First-principles data

NbPt$_4$Ta [#164]
functional: PET-OMat-S (machine-learned potential)
remark: without LO-TO splitting
highest Γ-point phonon frequency: 281 cm⁻¹